First-principles data

- bare (001) surface of monoclinic ZrO2, surface Zr atom (bonded to 4 O, and to O of the adsorbate; 0.8 Å below the adsorbate-free surface's top heavy atom) beside reacted EtOH (split into C2H5O (on Zr) and H (on O)), surface concentration Γ = 0.93 nm⁻²: PBEsol ΔSCF on r2SCAN+rVV10 geometries (remark: its lab check passed, but had no case like this; the surface is metastable, as it has a lower form; other products may be lower; less sure for a transition metal in a compound) Zr 3d5/2 chemical shift referenced to the substrate's own Zr 3d5/2 line -0.31 eV